crystal & space group & functional & remark & highest-frequency Γ mode without LO–TO splitting [1/cm] \\
\hline
TiCoGd2O6 & Fm-3m & PET-OMat-S (machine-learned potential) & without LO-TO splitting & 700 \\